DFT results

clean (010) face of orthorhombic NiSi (Pnma, shortest axis b), surface Ni atom (bonded to H and 4 Si; 0.1 Å above the adsorbate-free surface's top heavy atom) beside reacted SiH2I2 (split into SiH2 (on Ni and Si), I (on Ni) and I (on Si)), coverage = 0.89/nm2 by r²SCAN+rVV10 (remark: the thin slab distorts; the surface is metastable, as it has a lower form; other products may be lower) → Ni–H bond length 1.73 Å, minimum Ni–Si bond length 2.26 Å, maximum bond distance r_max(Ni–Si) 2.37 Å